| compound | functional | remark | segregation energy from the same defect in bulk NiAl (negative if bound) [eV] |
|---|---|---|---|
| transport of a substitutional Nb atom with an accompanying vacancy on the Ni sublattice along the Σ3 (111)[1-10] symmetric tilt grain boundary of CsCl-prototype NiAl | RPBE | not checked against measurements; the defect's lowest form includes an antisite, and might come apart | -1.12 |